Simulation summary

Q: What does r2SCAN meta-GGA give for the (101) surface of CrTi₂ (I4/mmm) (8.7 Å film)?
A: The electronic density of states near the Fermi level (within about 0.2 eV) is 1.501 states/eV per atom.

Q: What does r²SCAN+SOC give for the (0001) surface of SmOF (R3̄m) (6.4 Å film)?
A: The electronic density of states near the Fermi level (within about 0.2 eV) is 1.747 states/eV per atom, the largest atomic spin magnetic moment is 4.861 μB and the maximum absolute m_orb over all atomic sites is 0.696 μB.

Q: What does HSE06 hybrid DFT give for the (110) surface of Zn₃FeSc₄ (P4/mmm) (6.8 Å film)?
A: The electronic density of states near the Fermi level (within about 0.2 eV) is 0.512 states/eV per atom, the spin polarization near the Fermi level is 4.96 % and the largest atomic spin magnetic moment is 2.720 μB.

Task: estimate the r2SCAN meta-GGA result for the (010) surface of IrPtGe2 (P21/m) (7.4 Å film).
Answer: electronic density of states near the Fermi level (within about 0.2 eV) 0.471 states/eV per atom

Q: What does HSE06 hybrid DFT give for the (112̄0) surface of MoWTa₂C₄ (P3m1) (7.4 Å film)?
A: The electronic density of states near the Fermi level (within about 0.2 eV) is 0.374 states/eV per atom.

Q: What does HSE12s give for a (101̄0) slab of GaY₆As₂ (about 14 Å thick (on the ordered crystal's own axes))?
A: The electronic density of states near the Fermi level (within about 0.2 eV) is 0.832 states/eV per atom.

Q: What does r²SCAN+D3(BJ)-ATM give for ZrTiPd (P4/mmm)?
A: The electronic density of states near the Fermi level (within about 0.2 eV) is 0.693 states/eV per atom.

Task: estimate the HSE06 hybrid DFT result for the (101̄1) surface of Ni₃Rh₂ (R3̄m) (4.5 Å film).
Answer: electronic density of states near the Fermi level (within about 0.2 eV) 0.432 states/eV per atom, spin polarization near the Fermi level -49.57 % and largest atomic spin magnetic moment 1.252 μB

Task: estimate the HSE06 hybrid DFT result for a (010) film of AgCo2NiF8 (about 10 Å thick (on the ordered crystal's own axes), with H for the outermost F).
Answer: electronic density of states near the Fermi level (within about 0.2 eV) 0.117 states/eV per atom, spin polarization near the Fermi level -6.30 % and largest atomic spin magnetic moment 2.788 μB

Q: What does BEEF-vdW give for Nb₂Zr₃N₅ (C2/m)?
A: The electronic density of states near the Fermi level (within about 0.2 eV) is 0.329 states/eV per atom.

Q: What does HSE06 hybrid DFT give for the (001) surface of WPt3Ni (C2/c) (8.8 Å film)?
A: The electronic density of states near the Fermi level (within about 0.2 eV) is 0.475 states/eV per atom.

Q: What does HSE12 give for the (010) surface of Pt₂Y₇Se₂ (Imm2) (22.6 Å film)?
A: The electronic density of states near the Fermi level (within about 0.2 eV) is 0.563 states/eV per atom.

Task: estimate the HSE06 hybrid DFT result for the (100) surface of TiPt5 (Cmmm) (3.9 Å film).
Answer: electronic density of states near the Fermi level (within about 0.2 eV) 0.369 states/eV per atom

Q: What does HSE12s give for the (001) surface of TaIrSi (Pnma) (14.5 Å film)?
A: The electronic density of states near the Fermi level (within about 0.2 eV) is 0.475 states/eV per atom.

Task: estimate the r2SCAN meta-GGA result for the (101̄0) surface of AlCu₂ (P3̄m1) (14.2 Å film) (remark: doubtful: the cells may differ in a second way, such as a distortion that only some of them made, so their differences needn't come from the stated change).
Answer: electronic density of states near the Fermi level (within about 0.2 eV) 0.299 states/eV per atom

Task: estimate the DFT-LDA result for AlZnSrBa (R3m).
Answer: electronic density of states near the Fermi level (within about 0.2 eV) 1.139 states/eV per atom and average Fermi velocity 2.278 10⁵ m/s

Q: What does DFT (PBEsol) give for the (101̄0) surface of GaIrV (P6̄2m) (18.6 Å film)?
A: The electronic density of states near the Fermi level (within about 0.2 eV) is 0.742 states/eV per atom.

Q: What does DFT-LDA give for CoGe (Pnma)?
A: The electronic density of states near the Fermi level (within about 0.2 eV) is 0.814 states/eV per atom.

Task: estimate the r2SCAN meta-GGA result for a (112̄0) slab of InNbS₂ (about 8 Å thick).
Answer: electronic density of states near the Fermi level (within about 0.2 eV) 0.387 states/eV per atom

Task: estimate the r²SCAN+D3(BJ)-ATM result for ordered LaIn₀.₅Ga₀.₅ (Fm3̄m).
Answer: electronic density of states near the Fermi level (within about 0.2 eV) 0.487 states/eV per atom and average Fermi velocity 4.156 10⁵ m/s

Q: What does HSE06 hybrid DFT give for the (100) surface of InAg₂Mg₂ (P4/mbm) (7.5 Å film) (remark: doubtful)?
A: The electronic density of states near the Fermi level (within about 0.2 eV) is 0.355 states/eV per atom.

Task: estimate the HSEsol result for a (100) film of LaAg4Al2 (about 10 Å thick (on the ordered crystal's own axes)) (remark: doubtful).
Answer: electronic density of states near the Fermi level (within about 0.2 eV) 0.411 states/eV per atom

Task: estimate the r2SCAN meta-GGA result for a (101̄0) slab of InRh₂Ba (about 12 Å thick (on the ordered crystal's own axes)).
Answer: electronic density of states near the Fermi level (within about 0.2 eV) 0.585 states/eV per atom

Task: estimate the DFT-LDA result for the (100) surface of CuAg₂Mg (I4̄m2) (5.9 Å film).
Answer: electronic density of states near the Fermi level (within about 0.2 eV) 0.363 states/eV per atom